DFT results

clean CoSi2(111) with the surface stacking sequence Si/Co/Si, surface Co atom (bonded to 7 Si, and to Br of the adsorbate; 0.5 Å below the adsorbate-free surface's top heavy atom; one of 2 alike) beside intact adsorbed TiBr4, adsorption density 0.91 nm⁻²
functional: r2SCAN ΔSCF on r2SCAN+rVV10 geometries
remark: its lab check passed, but had no case like this; partly dissociated, with a bond stretched by over 18%; its calibration, in a metal, may not carry over; at best metastable, as a reacted form is lower
binding energy of the Co 2p3/2 photoemission line (zero at the Fermi level, calibrated using one measured line): 778.22 eV

bare Co(0001) surface, Co atom (in C11H10Co2O5; bonded to 4 C, and to 4 Co of the surface) of the adsorbed product of the step CCTBA → CO* + C11H10Co2O5* (CCTBA dissociates at its Co-C bond), adsorption density 1.19 nm⁻²
functional: PBEsol ΔSCF on r2SCAN+rVV10 geometries
remark: its lab check passed, but had no case like this; its calibration, in a metal, may not carry over; the product may have lower forms; about the mean of a spin-split line; less sure for a transition metal in a compound
binding energy of the Co 2p3/2 photoemission line (zero at the Fermi level, calibrated using one measured line): 779.00 eV